Computed values

1. lanthanum ruthenium phosphide La$_5$Ru$_{19}$P$_{12}$ (P$\bar{6}$2m): r2SCAN closest Ru–P contact distance 2.25 Å, closest La–P contact distance 3.03 Å, closest La–Ru contact distance 3.07 Å
2. Y$_{11}$Mg$_9$Cu$_4$ intermetallic (Cmmm): r2SCAN closest Y–Cu contact distance 2.84 Å, closest Mg–Cu contact distance 3.09 Å, closest Y–Mg contact distance 3.22 Å
3. sodium silver ruthenium fluoride NaAgRuF$_6$ (P$\bar{3}$1c): r2SCAN closest Ru–F contact distance 1.93 Å, closest Na–F contact distance 2.29 Å, closest Ag–F contact distance 2.43 Å
4. Ti3Ni4Ga (P4/mmm): r2SCAN closest Ti–Ni contact distance 2.54 Å, closest Ni–Ga contact distance 2.59 Å
5. Cs$_2$SnBr$_5$Cl (I4mm): r²SCAN+rVV10 closest Sn–Cl contact distance 2.47 Å, closest Sn–Br contact distance 2.62 Å, closest Cs–Br contact distance 3.78 Å
6. thallium silver bismuth fluoride Tl$_2$AgBiF$_6$ (C2/m): r2SCAN closest Bi–F contact distance 2.26 Å, closest Ag–F contact distance 2.41 Å, closest Tl–F contact distance 2.74 Å
7. Sc$_6$Ga$_2$Al intermetallic (Immm): r2SCAN shortest Ga–Ga distance 2.45 Å, closest Sc–Ga contact distance 2.66 Å, closest Sc–Al contact distance 2.95 Å
8. sodium iron indium fluoride NaFeInF$_6$ (P4$_2$nm): r²SCAN+U closest Fe–F contact distance 2.04 Å, closest In–F contact distance 2.07 Å, closest Na–F contact distance 2.19 Å
9. strontium iron chromium oxide SrFe$_3$Cr$_9$O$_{19}$ (P6$_3$/mmc): r²SCAN+U closest Fe–O contact distance 1.87 Å, closest Cr–O contact distance 1.91 Å, closest Sr–O contact distance 2.75 Å
10. Ra(OH)$_2$·3H$_2$O (Pnma): r²SCAN+rVV10 closest O–H contact distance 0.97 Å, closest Ra–O contact distance 2.78 Å
11. ordered Zr$_{0.5}$Ti$_{0.5}$Si (P2$_1$/m): r2SCAN shortest Si–Si distance 2.41 Å, closest Ti–Si contact distance 2.61 Å, closest Zr–Si contact distance 2.68 Å
12. ordered MgGa$_{1.5}$Al$_{1.5}$ (Pmmm): r2SCAN closest Ga–Al contact distance 2.86 Å, shortest Al–Al distance 2.87 Å, closest Mg–Ga contact distance 2.87 Å
13. CuAu$_6$Zn$_5$ intermetallic (Cmmm): r2SCAN closest Au–Zn contact distance 2.69 Å, closest Cu–Au contact distance 2.70 Å
14. KAu$_4$Sn$_2$ intermetallic (I$\bar{4}$c2): r2SCAN shortest Au–Au distance 2.74 Å, closest Au–Sn contact distance 2.75 Å, closest K–Au contact distance 3.37 Å
15. Sr$_2$CoSbN (P4/mmm): r2SCAN closest Co–N contact distance 1.80 Å, closest Sr–N contact distance 2.83 Å, closest Sr–Sb contact distance 3.36 Å
16. palladium aluminum antimonide Pd$_5$AlSb (P4/mmm): r2SCAN closest Pd–Sb contact distance 2.66 Å, closest Pd–Al contact distance 2.72 Å, shortest Pd–Pd distance 2.72 Å